Calculated properties

formula  case  functional  remark  log10 of the association constant at 25 °C
complexation equilibrium [VO(H2O)5]²⁺(aq) + C6H5O7³⁻(aq) ⇌ [VO(C6H5O7)(H2O)2]⁻(aq) + 3 H2O  ligand, in any protonation state: citrate  ωB97M-V/C-PCM//B3LYP-D4 with no outer waters  the same calculation in ωB97M-V/SMD missed its lab check  45.0
the aqueous equilibrium [Ag(C2H3O2)(H2O)2] + C2H3O2⁻ ⇌ [Ag(C2H3O2)2]⁻ + 2 H2O  ligand, in any protonation state: acetate  PBE0-D3(BJ)/SMD//B3LYP-D4 with no outer waters  the same calculation in ωB97M-V/SMD missed its lab check; the method's mean absolute error on like measurements is 10.0 log units  5.9
reaction [Co(C6H5N3)(H2O)5]²⁺ + C6H5N3 ⇌ [Co(C6H5N3)2(H2O)4]²⁺ + H2O in aqueous solution  ligand, in any protonation state: benzotriazole  r2SCAN-D4/SMD//B3LYP-D4 with no outer waters  the same calculation in ωB97M-V/SMD missed its lab check; the method's mean absolute error on like measurements is 10.1 log units  1.9
the aqueous equilibrium [Ir(H2O)6]³⁺ + C2H8N2 ⇌ [Ir(C2H8N2)(H2O)4]³⁺ + 2 H2O  ligand, in any protonation state: ethylenediamine  PBE0-D3(BJ)/SMD//B3LYP-D4 with 12 explicit outer waters  the same calculation in ωB97M-V/SMD missed its lab check; the method's mean absolute error on like measurements is 3.3 log units; a structure keeps a stray imaginary mode  28.7
the aqueous equilibrium [Ge(H2O)4]²⁺ + C2O4²⁻ ⇌ [Ge(C2O4)(H2O)] + 3 H2O  ligand, in any protonation state: oxalate  LC-ωPBE-D3(BJ)/SMD//B3LYP-D4 with no outer waters  the same calculation in ωB97M-V/SMD missed its lab check; the method's mean absolute error on like measurements is 10.4 log units  29.5
[Sn(C2H3N3)(H2O)3]²⁺ + C2H3N3 = [Sn(C2H3N3)2(H2O)3]²⁺ (aqueous)  ligand, in any protonation state: 1,2,4-triazole  r2SCAN-D4/SMD//B3LYP-D4 with 12 explicit outer waters  the same calculation in ωB97M-V/SMD missed its lab check; the method's mean absolute error on like measurements is 2.9 log units  -1.1
complexation reaction [Sr(H2O)9]²⁺ + Br⁻ → [SrBr(H2O)6]⁺ + 3 H2O in water  -  ωB97M-V/C-PCM//B3LYP-D4 with no outer waters  the same calculation in ωB97M-V/SMD missed its lab check  -1.4
formation of [Pd(C2H3O2)2(H2O)2] from [Pd(C2H3O2)(H2O)3]⁺ and C2H3O2⁻ in aqueous solution with loss of H2O  ligand, in any protonation state: acetate  ωB97M-V/SMD//B3LYP-D4 with 12 explicit outer waters plus a DLPNO-CCSD(T) correction found without them  the same calculation in ωB97M-V/SMD missed its lab check; the method's mean absolute error on like measurements is 2.3 log units  1.3
the aqueous equilibrium [Co(C2H7NO)(H2O)4]³⁺ + C2H7NO ⇌ [Co(C2H7NO)2(H2O)2]³⁺ + 2 H2O  ligand, in any protonation state: ethanolamine  ωB97M-V/C-PCM//B3LYP-D4 with no outer waters  the same calculation in ωB97M-V/SMD missed its lab check  18.2
the aqueous equilibrium [In(C5H7O2)(H2O)4]²⁺ + C5H7O2⁻ ⇌ [In(C5H7O2)2(H2O)2]⁺ + 2 H2O  ligand, in any protonation state: acetylacetonate  PBE0-D3(BJ)/SMD//B3LYP-D4 with no outer waters  the same calculation in ωB97M-V/SMD missed its lab check; the method's mean absolute error on like measurements is 10.0 log units; a structure keeps a stray imaginary mode  17.3
complexation equilibrium [La(C2H3O2)(H2O)8]²⁺ + C2H3O2⁻ ⇌ [La(C2H3O2)2(H2O)5]⁺ + 3 H2O in water  ligand, in any protonation state: acetate  ωB97M-V/C-PCM//B3LYP-D4 with no outer waters  the same calculation in ωB97M-V/SMD missed its lab check  11.8
the aqueous equilibrium [Au(CH2N5)(H2O)] + CH2N5⁻ ⇌ [Au(CH2N5)2]⁻ + H2O  ligand, in any protonation state: 5-aminotetrazolate  ωB97M-V/C-PCM//B3LYP-D4 with no outer waters  the same calculation in ωB97M-V/SMD missed its lab check  13.7